DFT results

DFT (PBE) predicts that NaLiNb2O6 [R3] (remark: without LO-TO splitting) has a top zone-centre optical mode of 873 cm-1.

MACE-MPA-0 (machine-learned potential) gives magnesium metastannate [R32] a formation energy from the elements of -2.23 eV per atom.

DFT (PBEsol) predicts that CoAuNi2Ge4 [Pm] has a volume of 14.2 A^3/atom.

DFT (PBE) predicts that InBNSb [Cm] has a volume of 20.1 A^3/atom.

HSE06 hybrid DFT gives ScInO3 [R3c] (under 3 GPa) a calculated energy band gap of 4.53 eV.

DFT (PBE) predicts that SrPbSn2O6 [I-42m] (under uniaxial strain of -1.5% in the [110] direction) has a volume of 13.8 A^3/atom.

DFT (PBE) predicts that zinc-blende ZnS has an energy difference ΔE with respect to the R3m phase of -1.15 meV atom⁻¹.

r2SCAN meta-GGA gives Pt2P [Fm-3m] (remark: without LO-TO splitting) a top zone-centre optical mode of 232 cm-1.